Computed values

CO2 on unpassivated GaN(10-10), adsorbed as the whole molecule, 1.01 per square nanometre by rev-vdW-DF2//r2SCAN+rVV10 (remark: not checked against measurements) → adsorption energy (negative if bound) -1.59 eV
SiHCl3 on θ-TaN(0001) with a full NH layer in place of the next N layer, adsorbed as the whole molecule, 1.12 per square nanometre by vdW-DF2 (remark: not checked against measurements; an idealized termination) → adsorption energy (negative if bound) -0.39 eV